Computed values

YRh2B2 (Fddd)
functional: DFT (r2SCAN)
unscreened Drude plasma energy: 3.89 eV
unscreened plasma energy (minimum over polarisation directions): 3.05 eV
lowest plasmon energy ħω_pl: 12.45 eV
solar absorptance α_s (opaque): 50 %
VLT (10 nm film): 31 %
width of the energy range where the principal components of Re ε differ in sign: 0.00 eV

Dy4Ni2InGe4 (C2/m)
functional: DFT (r2SCAN)
R(450 nm): 47 %
R(550 nm): 50 %
R(633 nm): 51 %
R(650 nm): 51 %

InTa5S8 (C2/m)
functional: DFT (r2SCAN)
N(E_F) with SOC: 0.45 per eV per atom

Ba2IrCuGa6 (R-3m)
functional: DFT (r2SCAN)
unscreened Drude plasma energy: 2.92 eV
unscreened plasma energy (minimum over polarisation directions): 2.78 eV
lowest plasmon energy ħω_pl: 12.04 eV
solar absorptance α_s (opaque): 42 %
VLT (10 nm film): 21 %
width of the energy range where the principal components of Re ε differ in sign: 0.00 eV

Ti3CuN (Cmcm)
functional: DFT (r2SCAN)
principal component of the electric field gradient at the copper site: -4.18 ×10²¹ V/m²
Cu quadrupolar asymmetry parameter η_Q: 0.96
size of the Cu NMR quadrupolar coupling C_Q: 22.3 MHz
maximum copper nuclear quadrupole resonance (NQR) frequency: 12.7 MHz
principal component of the electric field gradient at the nitrogen site: 0.26 ×10²¹ V/m²
N quadrupolar asymmetry parameter η_Q: 0.84

RhPtGe2 (Pmc2_1)
functional: DFT (r2SCAN)
average atomic basin volume of rhodium from Bader analysis: 16.4 Å^3
average atomic basin volume of platinum from Bader analysis: 19.2 Å^3
average atomic basin volume of germanium from Bader analysis: 13.7 Å^3

Sr2SiSe4 (Ama2)
functional: hybrid DFT (HSE06)
computed min. direct gap: 3.43 eV
computed band gap with SOC: 3.40 eV

Rh2CrSn (P4/mmm)
functional: DFT (r2SCAN)
maximum sphere-projected spin moment: 3.39 Bohr magnetons

C4H8MgN2O8S (P-1)
functional: r2SCAN+rVV10
average N Bader charge: -1.34 e
average H Bader charge: 0.64 e
average Mg Bader charge: 1.78 e
average C Bader charge: 1.19 e
average O Bader charge: -1.30 e
average S Bader charge: 1.42 e

LaCuMgFeO6 (Pc)
functional: r2SCAN+U
computed energy gap: 0.2 eV

Zr2Co3Sn2 (R3m)
functional: DFT (r2SCAN)
density of states at the Fermi level: 0.62 per eV per atom

Ba2LaPtO6 (Fm-3m)
functional: DFT (r2SCAN)
maximum oxygen nuclear quadrupole resonance (NQR) frequency: 1.61 MHz

CaIn2SnBr6 (R3)
functional: r2SCAN+rVV10
bromine 4p occupation number per atom: 5.5
centre of gravity of the occupied Br 4p states with respect to the top of the valence band: -2.32 eV

NaSnSbTe3 (P3m1)
functional: r2SCAN+rVV10
computed min. direct gap: 0.58 eV
computed band gap with SOC: 0.34 eV

Ca5Ni2 (C2/c)
functional: DFT (r2SCAN)
ω_p: 2.54 eV
r.m.s. Fermi speed: 3.45 ×10⁵ m/s
ρλ: 28.0 ×10⁻¹⁶ Ω m²
smallest intraband plasma frequency: 2.18 eV
ω_p,max: 2.84 eV
electrical resistivity times electron mean free path (ρ·λ) for transport along the best axis: 23.7 ×10⁻¹⁶ Ω m²

CrMn5Co2 (I4/mmm)
functional: DFT (r2SCAN)
average Cr Bader charge: 0.25 e
average Mn Bader charge: 0.18 e
average Co Bader charge: -0.57 e

Sr3MgRu2O9 (P2_1/c)
functional: DFT (r2SCAN)
density ρ: 5.76 g/cm³

Ti2VAl (P4/mmm)
functional: DFT (r2SCAN)
partial DOS of Ti 3d states at E_F per eV and Ti atom: 1.27
partial DOS of V 3d states at E_F per eV and V atom: 1.04
partial DOS of Al 3p states at E_F per eV and Al atom: 0.17

La4Co2Rh (I-42d)
functional: DFT (r2SCAN)
rhodium 4d occupation number per atom: 8.4
E_F-referenced center of mass of the occupied Rh 4d partial DOS: -2.36 eV

herbertsmithite (Cu3Zn(OH)6Cl2)
functional: r2SCAN+U
mean combined spin moment of each Cu atom and the polarization it induces: 1 Bohr magnetons

Cu3AlSe4 (I-42m)
functional: DFT (r2SCAN)
imaginary part of the interband dielectric function at 0.5 eV: 41
imaginary part of the interband dielectric function at 0.75 eV: 18
imaginary part of the interband dielectric function at 1 eV: 6.5
imaginary part of the interband dielectric function at 1.25 eV: 3.1
imaginary part of the interband dielectric function at 1.5 eV: 1.2
imaginary part of the interband dielectric function at 2 eV: 0.59

TaPd2Au2 (C2/m)
functional: DFT (r2SCAN)
partial DOS of Ta 5d states at E_F per eV and Ta atom: 0.73
partial DOS of Pd 4d states at E_F per eV and Pd atom: 0.17
partial DOS of Au 5d states at E_F per eV and Au atom: 0.071

Ti2V3Al3 (Pmmm)
functional: DFT (r2SCAN)
remark: metallic, and in good metals electrons carry most of the heat
K/G: 1.58
longitudinal wave velocity: 6.94 km/s
transverse elastic wave velocity v_t: 4.06 km/s
mean sound velocity v_m: 4.51 km/s
Debye temperature: 544 K
κ_min: 1.4 W/m·K

rock-salt vanadium carbide
functional: DFT (r2SCAN)
average V Bader charge: 1.61 e
average C Bader charge: -1.61 e